Simulation summary

We ran AFQMC on C2 Sr1 [C2/m] and found that its cohesive energy is 5.731 eV/atom. When Li2 N1 O4 Tl1 [I4̄2m] is calculated with AFQMC, the cohesive energy is 3.583 eV/atom. We ran AFQMC on Hg1 K1 Rb1 Te1 [I4̄m2] and found that its cohesive energy is 2.033 eV/atom. When AsNO [P32] is calculated with AFQMC, the cohesive energy is 3.783 eV/atom. We ran AFQMC on α-AgGaO₂ and found that its cohesive energy is 4.252 eV/atom. When ZnGeN2 [R-3m] is calculated with AFQMC, the cohesive energy is 3.704 eV/atom. We ran AFQMC on Ag1 B1 O2 [I4̄2d] and found that its cohesive energy is 5.181 eV/atom. When As2 Li2 Mg1 Zn1 [P4̄m2] is calculated with AFQMC, the cohesive energy is 2.753 eV/atom. When Ga1 H1 Rb1 Sb1 [P3m1] is calculated with AFQMC, the cohesive energy is 2.638 eV/atom. We ran AFQMC on Be4Se3S [Amm2] and found that its cohesive energy is 4.136 eV/atom. When S6 Sn2 Te1 [P3̄1m] is calculated with AFQMC, the cohesive energy is 3.298 eV/atom. We ran AFQMC on 3C-SiC [F-43m] and found that its cohesive energy is 6.468 eV/atom. Experiment gives it a cohesive energy of 6.34 eV per atom (β (cubic)).